DFT results

| Compound | Symmetry | Theory | Effective electron mass in the b direction [m_0] | me* along a [m_0] | Electron effective mass along the c axis [m_0] |
|---|---|---|---|---|---|
| YAgSnSe3 | Cmcm | r2SCAN | 0.32 | 0.39 | 0.76 |